Simulation summary

amorphous InGaZnO4, O atom (bonded to 1 In, 1 Ga and 2 Zn; 3.11 Å from the defect) at interstitial H (charge -1; as a hydroxyl; nearest metals Ga at 2.2 Å, Zn at 2.4 Å, Ga at 2.4 Å, In at 2.9 Å and Ga at 3.0 Å) by HSE06 on r2SCAN geometries (remark: such values missed their lab check; a learned potential made the glass; metals trap two of the electrons, and in HSE06 such forms are almost never as stable as charge +1; includes a lasting rearrangement of the glass; the sign means little, as η is near 1) -> ¹⁷O quadrupole coupling C_Q (eQV_zz/h) -2.66 MHz
amorphous In-Ga-Zn-O (In:Ga:Zn = 1:4:1), O atom (bonded to 2 Ga and 1 Zn at 1.85 to 2.00 Å), defect-free, quenched sample 2 by r²SCAN (remark: such values missed their lab check; a learned potential made the glass) -> ¹⁷O quadrupole coupling C_Q (eQV_zz/h) 3.78 MHz, quadrupole asymmetry parameter η 0.06
amorphous In-Ga-Zn oxide (In:Ga:Zn = 5:1:3), O atom (bonded to 2 In, 1 Ga and 1 Zn; to 3 In and 1 Ga without the defect; 3.68 Å from the defect) at an O vacancy holding two H (charge +2; as one H on metal and a hydroxyl; the missing O was bonded to 3 In and 1 Zn; nearest metals In at 2.1 Å, In at 2.1 Å, In at 2.6 Å, Zn at 2.7 Å and In at 3.6 Å) by r²SCAN (remark: such values missed their lab check; a learned potential made the glass; includes a lasting rearrangement of the glass) -> ¹⁷O quadrupole coupling C_Q (eQV_zz/h) 3.47 MHz, quadrupole asymmetry parameter η 0.34
amorphous In-Ga-Zn oxide (In:Ga:Zn = 2:1:1), O atom (bonded to 1 In and 4 Zn; 3.73 Å from the defect) at an O vacancy (charge 0; the missing O was bonded to 2 In and 1 Ga; nearest metals Ga at 1.6 Å, In at 1.9 Å, In at 2.6 Å, Zn at 2.7 Å and Zn at 2.9 Å) by HSE06 on r2SCAN geometries (remark: such values missed their lab check; a learned potential made the glass) -> ¹⁷O quadrupole coupling C_Q (eQV_zz/h) 1.48 MHz
amorphous In-Ga-Zn oxide (In:Ga:Zn = 1:2:1), O atom (bonded to 1 In and 2 Ga; 2.90 Å from the defect) at interstitial H (charge +1; as a hydroxyl; nearest metals Ga at 2.3 Å, Zn at 2.4 Å, Ga at 2.5 Å, Zn at 2.7 Å and Ga at 2.9 Å) by r²SCAN (remark: such values missed their lab check; a learned potential made the glass) -> ¹⁷O quadrupole coupling C_Q (eQV_zz/h) 4.52 MHz, quadrupole asymmetry parameter η 0.54
amorphous In-Ga-Zn-O (In:Ga:Zn = 2:3:1), O atom (bonded to 2 In and 1 Ga at 1.85 to 2.21 Å), defect-free, quenched sample 1 by HSE06 on r2SCAN geometries (remark: such values missed their lab check; a learned potential made the glass) -> ¹⁷O quadrupole coupling C_Q (eQV_zz/h) -4.39 MHz
amorphous In-Zn-O with In:Zn = 1:3, O atom (bonded to 1 In and 3 Zn; 2.78 Å from the defect) at an O vacancy (charge +2; the missing O was bonded to 1 In and 3 Zn; nearest metals Zn at 2.1 Å, In at 2.2 Å, Zn at 2.3 Å, Zn at 2.4 Å and In at 3.4 Å) by HSE06 on r2SCAN geometries (remark: such values missed their lab check; a learned potential made the glass; includes a lasting rearrangement of the glass) -> ¹⁷O quadrupole coupling C_Q (eQV_zz/h) -2.32 MHz
amorphous Ga-Zn-O with Ga:Zn = 1:2, O atom (bonded to 1 Ga and 3 Zn at 1.86 to 2.20 Å), defect-free, quenched sample 2 by LAK on r2SCAN geometries (remark: such values missed their lab check; a learned potential made the glass) -> ¹⁷O quadrupole coupling C_Q (eQV_zz/h) -2.39 MHz
amorphous In-Ga-Zn oxide (In:Ga:Zn = 3:1:1), O atom (bonded to 3 In and 1 Ga; 2.97 Å from the defect) at an O vacancy holding one H (charge +1; as H on metal; the missing O was bonded to 2 In and 1 Ga; nearest metals Ga at 1.6 Å, In at 2.2 Å, In at 2.6 Å, In at 3.2 Å and In at 3.6 Å) by HSE06 on r2SCAN geometries (remark: such values missed their lab check; a learned potential made the glass) -> ¹⁷O quadrupole coupling C_Q (eQV_zz/h) -1.85 MHz
amorphous In-Ga-Zn-O (In:Ga:Zn = 2:1:2), O atom (bonded to 1 Ga and 2 Zn; to 1 Ga and 3 Zn without the defect; 2.83 Å from the defect) at an O vacancy holding two H (charge 0; as two H on metals; the missing O was bonded to 1 In, 1 Ga and 2 Zn; nearest metals Zn at 2.0 Å, Zn at 2.0 Å, Ga at 2.5 Å, In at 2.8 Å and Zn at 3.1 Å) by LAK on r2SCAN geometries (remark: such values missed their lab check; a learned potential made the glass; includes a lasting rearrangement of the glass; the sign means little, as η is near 1) -> ¹⁷O quadrupole coupling C_Q (eQV_zz/h) -4.63 MHz
amorphous In-Ga-Zn-O (In:Ga:Zn = 3:1:2), O atom (bonded to 1 In, 1 Ga and 2 Zn at 1.91 to 2.11 Å), defect-free, quenched sample 1 by r2SCAN with semicore states (remark: such values missed their lab check; a learned potential made the glass) -> ¹⁷O quadrupole coupling C_Q (eQV_zz/h) 1.68 MHz
amorphous In-Ga-Zn-O (In:Ga:Zn = 4:2:3), O atom (bonded to 1 In and 2 Ga at 1.84 to 2.33 Å), defect-free, quenched sample 1 by HSE06 on r2SCAN geometries (remark: such values missed their lab check; a learned potential made the glass) -> ¹⁷O quadrupole coupling C_Q (eQV_zz/h) 5.73 MHz
amorphous In-Ga-Zn-O (In:Ga:Zn = 5:1:6), O atom (bonded to 1 In, 1 Ga and 1 Zn; to 2 In, 1 Ga and 1 Zn without the defect; 2.73 Å from the defect) at interstitial H (charge -1; as a hydroxyl; nearest metals Zn at 2.4 Å, Zn at 2.5 Å, In at 2.7 Å, Zn at 2.9 Å and Zn at 3.3 Å) by HSE06 on r2SCAN geometries (remark: such values missed their lab check; a learned potential made the glass; it may ionize in a larger cell; metals trap two of the electrons, and in HSE06 such forms are almost never as stable as charge +1) -> ¹⁷O quadrupole coupling C_Q (eQV_zz/h) 4.78 MHz
amorphous In-Ga oxide (In:Ga = 3:1), O atom (bonded to 2 In and 1 Ga at 1.82 to 2.18 Å), defect-free, quenched sample 3 by r2SCAN with semicore states (remark: such values missed their lab check; a learned potential made the glass) -> ¹⁷O quadrupole coupling C_Q (eQV_zz/h) 4.14 MHz
amorphous In-Zn-O with In:Zn = 1:5, O atom (of a hydroxyl; neighbours Zn at 2.07 Å (which has 4 O), Zn at 2.08 Å (4 O), In at 2.30 Å (5 O); H at 0.973 Å; 0.97 Å from the defect) at an O vacancy holding two H (charge +2; as one H on metal and a hydroxyl; the missing O was bonded to 3 In; nearest metals In at 2.1 Å, In at 2.2 Å, In at 2.9 Å, Zn at 3.5 Å and In at 3.6 Å) by HSE06 on r2SCAN geometries (remark: such values missed their lab check; a learned potential made the glass) -> ¹⁷O quadrupole coupling C_Q (eQV_zz/h) -5.42 MHz, quadrupole asymmetry parameter η 0.35
amorphous In-Ga-Zn-O (In:Ga:Zn = 10:1:1), O atom (bonded to 2 In and 1 Ga at 1.81 to 2.13 Å), defect-free, quenched sample 1 by r²SCAN (remark: such values missed their lab check; a learned potential made the glass) -> ¹⁷O quadrupole coupling C_Q (eQV_zz/h) 4.74 MHz, quadrupole asymmetry parameter η 0.26
amorphous In-Ga-Zn-O (In:Ga:Zn = 1:1:2), O atom (bonded to 1 In and 3 Zn; 3.57 Å from the defect) at an O vacancy (charge 0; the missing O was bonded to 1 In, 1 Ga and 2 Zn; nearest metals Ga at 1.7 Å, Zn at 1.7 Å, In at 1.8 Å, Zn at 2.3 Å and In at 3.4 Å) by r²SCAN (remark: such values missed their lab check; a learned potential made the glass) -> ¹⁷O quadrupole coupling C_Q (eQV_zz/h) 1.60 MHz, quadrupole asymmetry parameter η 0.89
amorphous In-Ga-Zn oxide (In:Ga:Zn = 1:1:4), O atom (bonded to 2 In and 1 Zn at 1.90 to 2.07 Å), defect-free, quenched sample 2 by HSE06 on r2SCAN geometries (remark: such values missed their lab check; a learned potential made the glass) -> ¹⁷O quadrupole coupling C_Q (eQV_zz/h) 4.75 MHz
amorphous In-Ga-Zn-O (In:Ga:Zn = 4:1:1), O atom (bonded to 3 In at 2.06 to 2.18 Å), defect-free, quenched sample 1 by HSE06 on r2SCAN geometries (remark: such values missed their lab check; a learned potential made the glass) -> ¹⁷O quadrupole coupling C_Q (eQV_zz/h) 6.08 MHz
amorphous In-Ga-Zn-O (In:Ga:Zn = 2:2:1), O atom (bonded to 1 In and 2 Ga at 1.82 to 2.14 Å), defect-free, quenched sample 5 by HSE06 on r2SCAN geometries (remark: such values missed their lab check; a learned potential made the glass; the sign means little, as η is near 1) -> ¹⁷O quadrupole coupling C_Q (eQV_zz/h) -4.86 MHz
amorphous In-Ga-Zn-O (In:Ga:Zn = 1:3:2), O atom (bonded to 1 In, 1 Ga and 2 Zn; 2.86 Å from the defect) at interstitial H (charge -1; as H on metal; nearest metals In at 1.8 Å, Ga at 2.7 Å, Ga at 2.7 Å, Zn at 2.8 Å and Zn at 2.9 Å) by HSE06 on r2SCAN geometries (remark: such values missed their lab check; a learned potential made the glass; usually not the lowest form at this charge; the sign means little, as η is near 1) -> ¹⁷O quadrupole coupling C_Q (eQV_zz/h) 3.49 MHz